Computed values

Compound	Space group	System	Method	Formation energy [eV/atom]	observed
TlTaF$_{6}$	R$\bar{3}$m	-	DFT-HSE06	-3.11	-
Ta2Os5CuB2	P4/mbm	-	DFT-PBE	-0.23	-
MnInCrS$_{4}$	Imma	-	DFT-r2SCAN	-0.98	-
Cs$_{2}$TlNiO$_{4}$	P$\bar{1}$	-	r2SCAN+U	-1.13	-
BeCrN$_{2}$	R3m	-	DFT-r2SCAN	-0.77	-
α-lead tin fluoride	-	-	optB86b-vdW	-2.41	-
GeAs$_{4}$Te$_{7}$	P$\bar{3}$m1	-	vdW-DF-cx	-0.03	-
Rb2CoFeO4	Pc	-	r2SCAN+U	-1.58	-
Gd$_{2}$Y$_{4}$O$_{9}$	C2/m	-	DFT-PBE	-3.50	-
Ca2Lu2O5	C2/m	-	DFT-r2SCAN	-3.52	-
LaF$_{3}$ (lanthanum fluoride)	P6$_{3}$/mmc	-	r2SCAN+rVV10	-4.54	LaF3 (P-3c1): formation enthalpy -1732 kJ/mol
Rb3Mo2Br9	P63/mmc	-	r2SCAN+rVV10	-1.35	-
Fe$_{2}$O$_{3}$(OH)	P$\bar{1}$	-	r2SCAN+rVV10	-1.43	-
P$_{2}$SeS$_{2}$	Cm	-	r2SCAN+rVV10	-0.10	-
BaSb2O6	P-31m	-	DFT-HSE06	-1.93	-
Sr3CaSi8	R32	-	DFT-r2SCAN	-0.41	-
BaCuHSe	P4/nmm	-	r2SCAN+rVV10	-0.94	-
Cs$_{2}$MnZnAs$_{2}$	Pccm	-	r2SCAN+rVV10	-0.61	-
Al3AsO6	P-3	-	r2SCAN+rVV10	-2.84	-
V$_{2}$BO$_{4}$	Imm2	spin-paired calculation	DFT-PBE	-2.17	-
Li$_{6}$NbPS$_{8}$	P$\bar{4}$2m	-	DFT-r2SCAN	-1.20	-
CsNiO$_{2}$	C2/c	-	DFT-r2SCAN	-1.32	-
PrRh6B2C	I4/mmm, No. 139	-	r2SCAN+rVV10	-0.33	-
Be2ReO3(CN)3	R3	-	DFT-r2SCAN	-0.57	-
delafossite LuAgO$_{2}$	-	-	r2SCAN+rVV10	-2.50	-
CaLuY$_{3}$Si$_{3}$O$_{13}$	P6$_{3}$	-	DFT-r2SCAN	-3.57	-
Lu$_{2}$MgTiO$_{6}$	C2/m	-	DFT-r2SCAN	-3.47	-
LiRuF$_{4}$	P2$_{1}$/c	-	DFT-r2SCAN	-2.31	-
CoGaS$_{3}$	Cmc2$_{1}$	-	r2SCAN+rVV10	-0.49	-
N2S3Cl2	P21	-	r2SCAN+D4	0.17	-
CaPd$_{3}$S$_{4}$	Pm$\bar{3}$n	-	DFT-r2SCAN	-0.93	-
LiCa$_{2}$Al	Fm$\bar{3}$m	-	DFT-r2SCAN	-0.17	-